Calculated properties

Crystal & Symmetry & Theory & Average volume per atom [Å^3/atom] \\
\hline
BaSnF6 & R-3 & PET-OMat-S (machine-learned potential) & 16 \\